Computed values

Formula, Symmetry, Functional, Remark, Formation energy [eV per atom], experimental value
CaMgTl2I6, Pm, rVV10, -, -1.35, -
In4NAs3, Pmm2, DFT-LDA, doubtful: it includes the strain energy of another functional's geometry, -0.09, -
GaAg3Ca2, Cm, BEEF-vdW, -, -0.34, -
ordered Ga0.8Al0.2P0.4As0.6, R3m, PET-OMat-S (machine-learned potential), -, -0.40, -
SnZnCu2Se4, I-42m, vdW-DF-cx, doubtful: it includes the strain energy of another functional's geometry, -0.28, "SnZnCu2Se4 (I-4): formation enthalpy = -391.91 kJ/mol (298 K, calorimetry from elements)"
ordered Cd0.25Zn0.75Se0.75Te0.25, R3m, DFT (PBEsol), -, -0.56, -
Nb2Ta2CN, Imm2, r2SCAN meta-GGA, -, -0.70, -
RhRuYAs2, I-4m2, HSE06 hybrid DFT, -, -0.99, -
AgIrCa, Imma, r2SCAN meta-GGA, -, -0.28, -
CdCa2Sr, P4mm, DFT (PBEsol), -, -0.16, -
ZnHf3, P4/mmm, DFT-LDA, -, -0.11, -
SnCdTeO6, P312, DFT-LDA, -, -1.60, -